Computed values

compound & symmetry & theory & lowest optical phonon at the zone centre (negative if imaginary) [cm⁻¹] & mean electronic relative permittivity \\
\hline
trigonal ordered Sc$_{0.5}$Al$_{0.5}$N & P3m1 & GGA-PBEsol & 207.4 & 5.936 \\